Simulation summary

Li2ZnF4 [C2/m] by r2SCAN shifted to the HSE06 gap => refractive index at 589 nm in a direction 19° from the a axis 1.38, principal refractive index at 589 nm (axis inclined 35° to c) 1.39, refractive index for 589 nm light polarised parallel to the b-axis 1.40
strontium gadolinium tantalate (Sr₂GdTaO₆) [C2/m] by r2SCAN shifted to the HSE06 gap => refractive index for 589 nm light polarised parallel to the b-axis 1.99, refractive index at 589 nm in a direction 10° from the a axis 2.00, refractive index (589 nm, nearly ⊥ ab plane) 2.01
α-thallium(I) tellurite by r2SCAN+rVV10 shifted to the HSE06 gap => n (E ∥ a, λ = 589 nm) 2.48, refractive index for 589 nm light polarised parallel to the b-axis 2.50, c-axis refractive index at 589 nm 2.51
Na₄ZnO₃ [Cc] by r2SCAN shifted to the HSE06 gap => principal refractive index at 589 nm (axis inclined 4° to c) 1.73, refractive index for 589 nm light polarised parallel to the b-axis 1.77, refractive index at 589 nm nearly normal to the bc plane 1.82
Sr₂MgS₃ [Pnma] by r2SCAN shifted to the HSE06 gap => n (E ∥ a, λ = 589 nm) 2.18, refractive index for 589 nm light polarised parallel to the b-axis 2.16, c-axis refractive index at 589 nm 2.17
BaMgTaN₃ [Cmcm] by r2SCAN shifted to the HSE06 gap => n (E ∥ a, λ = 589 nm) 2.62, refractive index for 589 nm light polarised parallel to the b-axis 2.61, c-axis refractive index at 589 nm 2.75
TlVCl₄ [I4₁/amd] by r2SCAN+U+rVV10 shifted to the HSE06 gap => no(589 nm) 1.81, c-axis refractive index at 589 nm 1.86
AgAlTeSe [I212121] by r2SCAN+rVV10 shifted to the HSE06 gap => n (E ∥ a, λ = 589 nm) 2.87, refractive index for 589 nm light polarised parallel to the b-axis 2.85, c-axis refractive index at 589 nm 2.89
CuHf₂F₁₁ [C2/c] by r2SCAN shifted to the HSE06 gap => refractive index for 589 nm light polarised parallel to the b-axis 1.63, principal refractive index at 589 nm (axis inclined 22° to c) 1.66, refractive index at 589 nm in a direction 63° from the a axis 1.75
C21H16OS [P-1] by r2SCAN+rVV10 shifted to the HSE06 gap => refractive index at 589 nm in a direction 32° from the a axis 1.62, refractive index for 589 nm light polarised at an angle of 55° to the b-axis 1.95, principal refractive index at 589 nm (axis inclined 23° to c) 2.31
SrPbCl₄ [I4₁/amd] by r2SCAN+rVV10 shifted to the HSE06 gap => no(589 nm) 1.96, c-axis refractive index at 589 nm 1.95
Li₄AlAsO₆ [C2] by r2SCAN shifted to the HSE06 gap => refractive index along c* at a wavelength of 589 nm 1.74, refractive index for 589 nm light polarised parallel to the b-axis 1.77, n (E ∥ a, λ = 589 nm) 1.77
SrMoF7 [P21] by r2SCAN+U shifted to the HSE06 gap => refractive index for 589 nm light polarised parallel to the b-axis 1.70, refractive index at 589 nm nearly normal to the bc plane 1.70, principal refractive index at 589 nm (axis inclined 9° to c) 1.73
LuMoO₄Br [P1̄] by r2SCAN shifted to the HSE06 gap => refractive index for 589 nm light polarised at an angle of 15° to the b-axis 2.04, refractive index at 589 nm in a direction 21° from the a axis 2.12, refractive index (589 nm, nearly ⊥ ab plane) 2.16
Bi₂MoO₆ [I4̄2m] by r2SCAN shifted to the HSE06 gap => no(589 nm) 2.44, c-axis refractive index at 589 nm 2.40
Ag3V4O12 [P1] by r2SCAN shifted to the HSE06 gap => refractive index for 589 nm light polarised at an angle of 27° to the b-axis 2.37, refractive index at 589 nm in a direction 10° from the a axis 2.65, refractive index (589 nm, nearly ⊥ ab plane) 2.86
KTlPb₂Br₆ [R3] by r2SCAN+rVV10 shifted to the HSE06 gap => no(589 nm) 2.21, c-axis refractive index at 589 nm 2.16
Cs₂SnAs₂S₆ [P3̄m1] by r2SCAN+rVV10 shifted to the HSE06 gap => no(589 nm) 2.96, c-axis refractive index at 589 nm 2.27
BaSrPI [R3m] by r2SCAN+rVV10 shifted to the HSE06 gap => no(589 nm) 2.72, c-axis refractive index at 589 nm 2.61
BaB₂Se₄ [Cccm] by r2SCAN+rVV10 shifted to the HSE06 gap => n (E ∥ a, λ = 589 nm) 2.51, refractive index for 589 nm light polarised parallel to the b-axis 2.35, c-axis refractive index at 589 nm 2.34
Fr₂EuCl₄ [I4/mmm] by r2SCAN+rVV10 shifted to the HSE06 gap => no(589 nm) 1.67, c-axis refractive index at 589 nm 1.65
C₁₂H₂₂N₂O₃S [Pc] by r2SCAN+rVV10 shifted to the HSE06 gap => principal refractive index at 589 nm (axis inclined 20° to c) 1.56, refractive index for 589 nm light polarised parallel to the b-axis 1.70, refractive index at 589 nm in a direction 59° from the a axis 1.81
Li₂Ba₂ThS₅ [C2/m] by r2SCAN+rVV10 shifted to the HSE06 gap => refractive index at 589 nm in a direction 28° from the a axis 2.27, refractive index for 589 nm light polarised parallel to the b-axis 2.37, principal refractive index at 589 nm (axis inclined 56° to c) 2.37
NiCo(TeO3)2 [C2] by r2SCAN+U shifted to the HSE06 gap => refractive index for 589 nm light polarised parallel to the b-axis 2.01, principal refractive index at 589 nm (axis inclined 14° to c) 2.04, refractive index at 589 nm in a direction 52° from the a axis 2.19
SnAs₂Te₄ [R3̄m] by r2SCAN+rVV10 shifted to the HSE06 gap => no(589 nm) 4.42, c-axis refractive index at 589 nm 4.84
Ba₃ZnNp₂O₉ [P3̄m1] by r2SCAN shifted to the HSE06 gap => no(589 nm) 2.15, c-axis refractive index at 589 nm 2.16
C28H34Cl4Cu2N4O2 [P1] by r2SCAN+rVV10 shifted to the HSE06 gap => refractive index for 589 nm light polarised at an angle of 25° to the b-axis 1.59, refractive index at 589 nm in a direction 37° from the a axis 1.88, principal refractive index at 589 nm (axis inclined 17° to c) 2.10
C₇H₁₇NO₂Si [P2₁] by r2SCAN+rVV10 shifted to the HSE06 gap => principal refractive index at 589 nm (axis inclined 27° to c) 1.56, refractive index for 589 nm light polarised parallel to the b-axis 1.59, refractive index at 589 nm in a direction 39° from the a axis 1.62
Rb₈Fe₂O₇ [P2₁/c] by r2SCAN+U shifted to the HSE06 gap => refractive index for 589 nm light polarised parallel to the b-axis 1.79, refractive index at 589 nm in a direction 16° from the a axis 1.80, principal refractive index at 589 nm (axis inclined 45° to c) 1.82
NiMnV₄O₁₂ [C2] by r2SCAN+U shifted to the HSE06 gap => principal refractive index at 589 nm (axis inclined 4° to c) 2.15, refractive index for 589 nm light polarised parallel to the b-axis 2.35, refractive index at 589 nm nearly normal to the bc plane 2.37
Tl₄ErY₃S₈ [R3̄m] by r2SCAN+rVV10 shifted to the HSE06 gap => no(589 nm) 2.70, c-axis refractive index at 589 nm 2.81
Rb₃Pm₂DyTe₆ [C2/m] by r2SCAN+rVV10 shifted to the HSE06 gap => refractive index along c* at a wavelength of 589 nm 2.59, refractive index for 589 nm light polarised parallel to the b-axis 2.89, n (E ∥ a, λ = 589 nm) 2.89